| Crystal | Symmetry | Case | Method | Remark | Result |
|---|---|---|---|---|---|
| Se1 Zn1 | - | H<sub>i</sub>-N<sub>Se</sub> associate, charge 0, atom: Se with 4 Zn at 2.37 to 2.49 Å, 3.5 Å from the defect | r2SCAN ΔSCF | such values missed their lab check, which had only other elements | Se 3d BE shift vs. pristine crystal 0.22 eV; initial-state Se 3d binding-energy shift with respect to the pristine crystal 0.23 eV; core-hole screening component of the selenium 3d XPS chemical shift vs. the defect-free crystal -0.01 eV |
| beta-Ga<sub>2</sub>O<sub>3</sub> | C2/m, No. 12 | Se<sub>O</sub> defect, charge +2, on the O site with 3 Ga at 1.84 to 1.94 Å, atom: Se with 1 O at 1.86 Å and 3 Ga at 2.35 to 2.68 Å, part of the defect | PBEsol ΔSCF on r2SCAN geometries | such values missed their lab check, which had only other elements | Se 3d BE shift referenced to the selenium-on-oxygen defect with charge 0 2.39 eV |
| 2H-WSe<sub>2</sub> | P6<sub>3</sub>/mmc, No. 194 | H<sub>i</sub>-Mo<sub>W</sub> associate, 2H polytype, at the measured lattice, charge +1, atom: Se with 2 W at 2.52 Å and 1 Mo at 2.53 Å, 2.5 Å from the defect | PBEsol ΔSCF on r2SCAN geometries | such values missed their lab check, which had only other elements | Se 3d BE shift vs. pristine crystal 0.35 eV |
| zinc-blende GaAs | F-43m | As on Ga's site next to Se on As's site, charge +1, atom: Se with 3 Ga at 2.45 to 2.46 Å and 1 As at 3.02 Å, part of the defect | PBEsol ΔSCF on r2SCAN geometries | such values missed their lab check, which had only other elements; one k-point can split like atoms by about 0.3 eV | Se 3d BE shift referenced to the selenium-on-arsenic defect with charge +1 -0.75 eV |